Computed values

## InBiV2O8 (space group I-4m2)
r²SCAN+D3(BJ)-ATM results
remark: doubtful: the cell and its end members may not have kept one structure
energy of mixing from BiVO4 and InVO4 in the I41/amd structure: 28.54 meV/atom